Calculated properties

According to LAK on r2SCAN geometries, a Zn atom (neighbours O at 1.87, 1.88 and 1.92 Å; nearest metal In at 3.02 Å; 2.2 Å from the defect) at an O vacancy (charge +2; the missing O was bonded to 1 In, 1 Ga and 1 Zn; nearest metals In at 2.2 Å, Zn at 2.2 Å, Ga at 2.8 Å, Zn at 3.1 Å and In at 3.5 Å) in InGaZnO4 in a low-density amorphous state at 5.24 g/cm³ (remark: such values missed their lab check; a learned potential made the glass; includes a lasting rearrangement of the glass) has a QCC C_Q for Zn-67 of 47.8 MHz and an EFG asymmetry parameter η of 0.44.